First-principles data

Crystal & Space group & Case & Functional & Remark & Result \\
\hline
GaTiO & No. 129 & - & MACE-MPA-0 (machine-learned potential) & - & formation energy -1.23 eV/atom \\
Sc2Ti4O11 & C2/m & - & PBEsol & - & formation energy -3.19 eV/atom \\
ScZrV2Bi2 & No. 107 & - & PBEsol+DMFT & - & largest lasting moment of a d shell in the paramagnet 0.634 μB; largest instantaneous moment of a d shell 2.014 μB; mass enhancement of the quasiparticles 1.475 \\
Ba2SnTe3 & P-3m1 & - & PBEsol & - & bulk modulus 36 GPa \\
Rh2In3 & P-3m1 & -1.6% uniaxial strain along [0001] & HSE06 & - & volume 19.0 Å³/atom \\
TiCu2Pt2 & No. 139 & - & r2SCAN & - & formation energy -0.31 eV/atom \\
ordered SrScIn0.5Ga0.5 & No. 74 & - & optPBE-vdW & - & volume 30.6 Å³/atom \\
MnAu4 & No. 87 & - & r2SCAN & - & volume 17.0 Å³/atom \\
3R-tantalum(IV) selenide & No. 160 & at a pressure of 4 GPa & rVV10 & without LO-TO splitting & highest zone-center phonon 246 cm-1 \\
ordered GeBiTe1.5Se1.5 & No. 8 & - & r2SCAN+D3(BJ) & - & formation energy -0.28 eV/atom \\
Ca2AuGa3 & No. 8 & under uniaxial strain of -2.4% in the [001] direction, other dimensions fixed & HSE06 & - & density of states within about 0.2 eV of the Fermi level 0.291 states/eV per atom; energy relative to the unstrained cell 3.741 meV/atom; uniaxial stress, positive in tension -2.474 GPa \\
Zr2PdSb3 & No. 115 & - & HSE06 & - & volume 22.2 Å³/atom \\